La<sub>2</sub>IrAu(331) in No. 225 was studied in r²SCAN+rVV10, where its E<sub>surf</sub> equals 1.06 J m-2.
Within r²SCAN+rVV10, Ba<sub>2</sub>Bi(001) in No. 139 is found to have an E<sub>surf</sub> of 0.43 J m-2.
Within DFT-r2SCAN, La<sub>2</sub>Be<sub>3</sub>Si(10-11) in No. 191 is found to have an E<sub>surf</sub> of 1.13 J m-2.
Th<sub>2</sub>AuGe<sub>3</sub>(112) in No. 44 was studied in r²SCAN+rVV10, where its E<sub>surf</sub> equals 1.06 J m-2.
Within r²SCAN+rVV10, the (001) face of thallium hexafluoroaluminate (Tl<sub>3</sub>AlF<sub>6</sub>) in No. 12 (alternative slab cut) is found to have an E<sub>surf</sub> of 0.53 J m-2.
LaNi<sub>4</sub>In(100) in No. 216 (another termination, nonmagnetic calculation) was studied in DFT-r2SCAN, where its E<sub>surf</sub> equals 1.54 J m-2.
LiLu<sub>2</sub>Os(110) in No. 225 was studied in DFT-r2SCAN, where its E<sub>surf</sub> equals 1.50 J m-2.
Within r²SCAN+rVV10, Ba<sub>3</sub>ScPo<sub>2</sub>Se<sub>3</sub>(21-30) in No. 193 is found to have an E<sub>surf</sub> of 0.60 J m-2.
Within r²SCAN+rVV10, Mo<sub>5</sub>GeB<sub>2</sub>(001) in No. 140 is found to have an E<sub>surf</sub> of 2.76 J m-2.
ThPt<sub>3</sub>B<sub>2</sub>(10-11) in No. 191 was studied in r²SCAN+rVV10, where its E<sub>surf</sub> equals 0.75 J m-2.
Ba<sub>3</sub>BiBO<sub>3</sub>(110) in No. 113 was studied in r²SCAN+rVV10 (remark: may be polar), where its E<sub>surf</sub> equals 1.05 J m-2.
Ba<sub>4</sub>Ge<sub>4</sub>H(001) in No. 26 was studied in r²SCAN+rVV10, where its E<sub>surf</sub> equals 0.50 J m-2.
The (011) surface of Ba2Pd2Al in Fdd2 was studied in DFT-r2SCAN, where its E<sub>surf</sub> equals 0.65 J m-2.
HfV<sub>2</sub>Ga<sub>4</sub>(110) in No. 139 was studied in DFT-r2SCAN, where its E<sub>surf</sub> equals 1.93 J m-2.
The (001) surface of BaNH in Pnma was studied in r²SCAN+rVV10, where its E<sub>surf</sub> equals 0.54 J m-2.
Within vdW-DF-cx, SnGeO<sub>3</sub>(0001) in No. 148 is found to have an E<sub>surf</sub> of 0.12 J m-2.
The (101) surface of CaPtCd in Pnma was studied in DFT-r2SCAN, where its E<sub>surf</sub> equals 0.94 J m-2.
Within r²SCAN+rVV10, the (001) surface plane of CsLaRh₄As₄ in P4/mmm is found to have an E<sub>surf</sub> of 0.48 J m-2.
ScAlCO(01-12) in No. 166 was studied in DFT-r2SCAN, where its E<sub>surf</sub> equals 1.60 J m-2.
TlBiCl<sub>6</sub>(021) in No. 5 was studied in vdW-DF3-opt2, where its E<sub>surf</sub> equals 0.21 J m-2.
Within r²SCAN+rVV10, AcPt<sub>2</sub>Sn(001) in No. 51 is found to have an E<sub>surf</sub> of 0.72 J m-2.
The (111) surface of Cu3TaTe4 in P-43m was studied in r²SCAN+D4 (remark: may be polar), where its E<sub>surf</sub> equals 0.71 J m-2.
The (100) surface of PrBS3 in Pna21 (another cut) was studied in DFT-r2SCAN, where its E<sub>surf</sub> equals 0.96 J m-2.
The (001) surface of ZrZn2Al in P4/mmm was studied in DFT-r2SCAN, where its E<sub>surf</sub> equals 1.72 J m-2.
Within DFT-r2SCAN, the (11-22) surface of CaAuSi in P-6m2 is found to have an E<sub>surf</sub> of 0.87 J m-2.
Within r²SCAN+rVV10, AgTi<sub>2</sub>NbS<sub>6</sub>(0001) in No. 148 is found to have an E<sub>surf</sub> of 0.48 J m-2.
Within DFT-PBE, the (221) surface of CeRh3 in Pm-3m is found to have an E<sub>surf</sub> of 1.63 J m-2.
The (110) surface of defect chalcopyrite ZnGa2S4 in I-4 was studied in r²SCAN+rVV10 (remark: may be polar), where its E<sub>surf</sub> equals 0.89 J m-2.
RaAuBi(101) in No. 109 was studied in r²SCAN+rVV10, where its E<sub>surf</sub> equals 0.72 J m-2.
The (10-17) face of sodium lutetium sulfide (NaLuS<sub>2</sub>) in No. 166 was studied in DFT-r2SCAN, where its E<sub>surf</sub> equals 0.58 J m-2.
Within DFT-PBE, the (221) surface of Ca3Pb in Pm-3m is found to have an E<sub>surf</sub> of 0.59 J m-2.
The (21-30) surface of Li2Pt in P6/mmm was studied in DFT-r2SCAN, where its E<sub>surf</sub> equals 0.89 J m-2.